Computed values

## (110)-oriented Cu$_8$Ti surface [I4/mmm, tetragonal], 10.9 Å film
HSE06 results
calculated band gap: 0.00 eV

## (100)-oriented ordered ZnS$_{0.8}$Se$_{0.2}$ surface [I$\bar{4}$m2, tetragonal], 7.7 Å film
vdW-DF2 results
calculated band gap: 2.04 eV

## KAuBr3 [C2/m], (100) surface, 10.8 Å film
PBEsol results
calculated band gap: 0.51 eV

## Ca2PdPt5Al4 [Cmmm]
HSEsol results
calculated band gap: 0.00 eV

## bcc V
HSE06 results
calculated band gap: 0.00 eV
observed: band gap 0 eV (a metal, no gap)

## (010)-oriented Ga$_6$Ag$_5$Mg surface [C2/m, monoclinic], 4.4 Å film
PBEsol results
calculated band gap: 0.00 eV

## PbO [P63mc], sheet, 4 layers
rVV10 results
calculated band gap: 1.47 eV
observed: bulk PbO (tetragonal, P4/nmm): band gap 1.9 eV (indirect)

## MoTa$_2$N$_3$ [P$\bar{6}$m2, hexagonal]
r²SCAN results
calculated band gap: 0.00 eV

## (010)-oriented Ca$_3$SiO$_4$Br$_2$ surface [P$\bar{1}$, triclinic], 14.6 Å film
HSE06 results
calculated band gap: 5.38 eV

## (11$\bar{2}$0)-oriented ZnHf$_2$N surface [R$\bar{3}$m, rhombohedral], 4.8 Å film
PBEsol results
calculated band gap: 0.00 eV

## KTlO2 [R-3m], (11-20) surface, 8.6 Å film
r²SCAN results
calculated band gap: 1.58 eV

## RbBr2Cl [Cm], (010) surface, 5.1 Å film
HSE06 results
calculated band gap: 3.68 eV

## (100)-oriented HfSr$_2$S$_4$ surface [Pbam, orthorhombic], 10.9 Å film
HSE12s+SOC results
calculated band gap: 2.33 eV

## Ag2In2GaSn3 [C222]
HSEsol results
remark: doubtful: it relaxed to a cell whose proportions differ from the given one's by over 8%
calculated band gap: 0.00 eV

## RuPdGa2, (110) film, about 9 Å thick, with Sn for the outermost Ga
HISS results
calculated band gap: 0.00 eV

## (10$\bar{1}$0)-oriented NiCo$_5$ surface [P$\bar{6}$2m, hexagonal], 7.4 Å film
r2SCAN+rVV10 results
calculated band gap: 0.00 eV

## (010)-oriented PtIr$_5$ surface [Cmmm, orthorhombic], 5.8 Å film
r²SCAN results
calculated band gap: 0.00 eV

## WMoMg$_2$N$_4$ [C2/m, monoclinic]
HSE06 results
calculated band gap: 1.38 eV

## (11$\bar{2}$0)-oriented GdRbO$_2$ surface [R$\bar{3}$m, rhombohedral], 3.5 Å film
HISS results
calculated band gap: 3.72 eV

## (001)-oriented SnNaF$_2$Cl surface [P2$_1$/m, monoclinic], 7.7 Å film
HSE06 results
calculated band gap: 4.58 eV

## BaCoO2 [P3121], (10-10) surface, 16.4 Å film
GAM results
calculated band gap: 0.00 eV

## Mo$_4$Zn$_3$MgO$_{16}$ [C2, monoclinic]
HSE06 results
calculated band gap: 3.80 eV

## Cs$_2$HOCl, (010)-oriented film, about 9 Å thick (on the ordered crystal's own axes), with Tl for the outermost Cs
HSE06 results
calculated band gap: 4.61 eV

## (10$\bar{1}$0)-oriented Ga$_5$PtSc$_3$ surface [P$\bar{6}$2m, hexagonal], 5.7 Å film
HSE06 results
calculated band gap: 0.00 eV

## Hf$_4$CN$_3$ [P4/mmm, tetragonal]
HSE12s results
calculated band gap: 0.00 eV

## (100)-oriented Cu$_2$AgPSe$_4$ surface [I$\bar{4}$2m, tetragonal], 14.3 Å film
PBEsol results
calculated band gap: 0.79 eV

## Cs2InBr4Cl [I4mm]
PBE0 results
calculated band gap: 4.65 eV

## ZnZr$_2$HfO [Cmc2$_1$, orthorhombic]
HSE06 results
calculated band gap: 0.00 eV

## CdCa$_2$PSb [Cmc2$_1$, orthorhombic]
r²SCAN results
calculated band gap: 1.13 eV

## GaAl$_5$Ag$_{12}$ [P$\bar{6}$2m, hexagonal]
HSE12s results
calculated band gap: 0.00 eV

## MoTi$_5$ [P$\bar{1}$, triclinic]
HSE06 results
calculated band gap: 0.00 eV

## (11$\bar{2}$0)-oriented ZnIrLa surface [P$\bar{6}$m2, hexagonal], 6.5 Å film
HSEsol results
calculated band gap: 0.00 eV